Calculated properties

Formula; Space group; System; Method; Calculated band gap [eV]
CuNiPtTa; I-4m2, No. 119; (100) slab, thickness t = 3.8 Å; r2SCAN; 0.00